First-principles data

- α-cristobalite SiO2(101) surface with 4.9 single silanol groups per nm², band of the bend of OH bonded to Al and Si (the higher in wavenumber of 2 such; one mode per cell) at the reacting site after the step O-SiMe3* + AlMe3 → O-AlMe2* + SiMe4 (earlier: SiMe3(NMe2) binds at O-H and loses NMe2 as HNMe2), cell covering 1.6 square nanometres: rev-vdW-DF2 (remark: not checked against measurements; the product may have lower forms) per-cell infrared absorption intensity for light polarized normal to the surface 100 km/mol